formula & symmetry & case & functional & remark & result \\
\hline
BST 50/50 (BaSrTi₂O₆) & Fm-3m & +1.6% uniaxial strain along [001] & PET-OMat-S (machine-learned potential) & - & ΔE vs. the undeformed cell 2.279 meV atom⁻¹; applied uniaxial stress (σ > 0 for tension) 3.537 GPa \\
Sc₂BiAlO₆ & R3 & +6.75% shear strain between [11-20] and [0001] & PET-OMat-S+D3(BJ) (machine-learned potential) & - & ΔE vs. the undeformed cell 12.16 meV atom⁻¹; shear stress τ 4.678 GPa \\
tetragonal silicon(IV) sulfide & - & +0.8% biaxial strain in the (001) plane & r2SCAN meta-GGA & - & ΔE vs. the undeformed cell 0.061 meV atom⁻¹; average in-plane normal stress (+ tensile, − compressive) 0.210 GPa \\
ZrNbC₂ & R-3m & +1.5% uniaxial strain along [0001] & SCAN & doubtful: it includes the strain energy of another functional's geometry & ΔE vs. the undeformed cell 3.916 meV atom⁻¹ \\
magnesium metasilicate ilmenite & - & +1.5% biaxial strain in the (0001) plane & rigid-ion Morse (force field) & - & ΔE vs. the undeformed cell 5.873 meV atom⁻¹; average in-plane normal stress (+ tensile, − compressive) 6.516 GPa \\
In₄Sn & C2/m & +1.5% biaxial strain in the (001) plane & DFT (PBE) & doubtful & ΔE vs. the undeformed cell 1.959 meV atom⁻¹ \\
Pb₂SbVO₆ & Amm2 & +2.25% biaxial strain in the (100) plane & DFT (PBE) & - & ΔE vs. the undeformed cell 2.641 meV atom⁻¹; average in-plane normal stress (+ tensile, − compressive) 0.961 GPa \\
wurtzite boron nitride & - & -2.25% biaxial strain in the (0001) plane & GFN1-xTB (tight binding) & - & ΔE vs. the undeformed cell 20.97 meV atom⁻¹; average in-plane normal stress (+ tensile, − compressive) -26.49 GPa \\
double perovskite barium magnesium tungstate & - & -4.5% uniaxial strain along [001] & MACE-MPA-0 (machine-learned potential) & - & ΔE vs. the undeformed cell 14.24 meV atom⁻¹; applied uniaxial stress (σ > 0 for tension) -7.844 GPa \\
LiLaIn₆ & P4/mmm & +1% uniaxial strain along [110] & DFT (PBEsol) & doubtful: the k-mesh, or the interpolation on it, may be too coarse & ΔE vs. the undeformed cell 0.086 meV atom⁻¹; applied uniaxial stress (σ > 0 for tension) 0.315 GPa \\
Pt₂SSe₃ & P2/m & -4.5% uniaxial strain along [010], other dimensions held & PBE+D3(BJ) & - & ΔE vs. the undeformed cell 25.60 meV atom⁻¹; applied uniaxial stress (σ > 0 for tension) -9.731 GPa \\
GeSiO₄ & I4₁md & +1% uniaxial strain along [110] & MACE-MPA-0 (machine-learned potential) & - & ΔE vs. the undeformed cell 0.655 meV atom⁻¹; applied uniaxial stress (σ > 0 for tension) 2.379 GPa \\